* cubic ordered In0.75Ga0.25P [P-43m]: DFT (LDA) formation energy from the elements -0.26 eV per atom